First-principles data

Within r²SCAN, an In atom (bonded to 6 O; to 5 O without the defect; 2.86 Å from the defect) at interstitial H (charge -1; as a hydroxyl; nearest metals Zn at 2.5 Å, Ga at 2.7 Å, Ga at 2.8 Å, Zn at 2.8 Å and In at 2.9 Å) in non-crystalline InGaZnO₄ formed by cooling at 3 kelvin per picosecond (remark: such values missed their lab check, which had only other elements; a learned potential made the glass; metals trap two of the electrons, and in HSE06 such forms are almost never as stable as charge +1) is found to have a C_Q(¹¹⁵In) of 66 MHz and a η (EFG) of 0.88.